First-principles data

WC run on YRhPO (P4/nmm) finished: average DOS within approximately ±0.2 eV of the Fermi level = 0.511 states/eV per atom
PBEsol+SOC run on ThC, (001) film, about 8 Å thick, with Nb for the outermost Th finished: average DOS within approximately ±0.2 eV of the Fermi level = 0.587 states/eV per atom
DFT (PBEsol) run on NbAu2Ag (P4/mmm) (remark: without LO-TO splitting) finished: ω_max(Γ) = 201 cm^-1
rVV10 run on IrSbP (001) (P21/c), 11.5 Å film (remark: doubtful: it includes the strain energy of another functional's geometry) finished: γ_surf = 1.42 J/m²